First-principles data

| crystal | system | functional | remark | d_Si-Br (new bond, product) [angstrom] |
|---|---|---|---|---|
| F-terminated Si(100)-(2×1), one F per dimer atom | etch step (*Si)2SiF2 + Br(g) → (*Si)SiBrF2 + *Si• (Br• breaking the Si-Si back bond; once the site has reacted with 1 F2), 1.18 nm² surface cell | r2SCAN+rVV10 | the path was followed in a higher electronic state | 2.18 |